Hf7TiO16 (hafnium titanium oxide) (space group P1, No. 1), self-trapped hole polaron by r2SCAN meta-GGA -> polaron stabilization energy 0.65 eV, energy level above the valence band maximum 1.83 eV, lattice distortion energy 1.18 eV
Hg2P3Cl (space group C2/c), self-trapped electron by r2SCAN meta-GGA (remark: no self-trapped carrier was found) -> polaron stabilization energy 0.00 eV
rubidium lanthanum tungstate (space group C2/m, No. 12), excess electron self-trapped as a small polaron by r2SCAN meta-GGA -> polaron stabilization energy 0.73 eV, energy level below the conduction band minimum 1.76 eV, lattice distortion energy 1.03 eV, hopping activation energy E_a 0.33 eV
Ra2B5O9I (space group Pnn2, No. 34), self-trapped hole polaron by r2SCAN meta-GGA -> polaron stabilization energy 0.87 eV, energy level above the valence band maximum 2.19 eV, lattice distortion energy 1.32 eV, hopping activation energy E_a 0.41 eV